Compound & Case & Theory & Remark & Result \\
\hline
a-SiO$_2$ with an OH site density of 4.1 sites/nm² & reaction Mo(CO)6 → Mo(CO)5* + CO at a full inhibitor layer of benzotriazole (bound by benzotriazole + OH* → C6H4N3* + H2O; 2.1 per nm²), A = 1.45 nm² per cell & r²SCAN+rVV10 & one patch of a glass that a learned potential made; the slab has a lower form & Bader charge of the reacting O atom at the transition state -1.48 e; Bader charge of the reacting Mo atom at the transition state 1.47 e; Bader charge of the reacting C atom at the transition state 1.15 e \\
a-Al$_2$O$_3$ with an OH site density of 7.2 sites/nm² & reaction O-H* + MoO2Cl2 → O-MoO2Cl* + HCl at a full inhibitor layer of butylamine (bound by BuNH2 + OH* → C4H10N* + H2O; 3.6 per nm²), less one molecule per cell,, A = 1.11 nm² per cell & r²SCAN+rVV10 & an unconfirmed saddle; one patch of a glass that a learned potential made; the slab has a lower form & Bader charge of the reacting O atom at the transition state -1.32 e; Bader charge of the reacting H atom at the transition state 0.48 e; Bader charge of the reacting Mo atom at the transition state 2.60 e; Bader charge of the reacting Cl atom at the transition state -0.56 e \\
a-HfO$_2$ with an OH site density of 6.7 sites/nm² & reaction Hf(NMe2)4 → HfC8H24N4(H)* (in which the surface's O-H bond parts, with what it took from the surface in brackets; Hf(NMe2)4 = tetrakis(dimethylamido)hafnium) at a full inhibitor layer of hexamethyldisilazane (bound by SiMe3(NHSiMe3) + H* → SiC3H9* + SiC3H11N; 2.5 per nm²), A = 1.19 nm² per cell & r²SCAN+rVV10 & one patch of a glass that a learned potential made & Bader charge of the reacting O atom at the transition state -1.31 e; Bader charge of the reacting H atom at the transition state 0.57 e; Bader charge of the reacting N atom at the transition state -1.22 e \\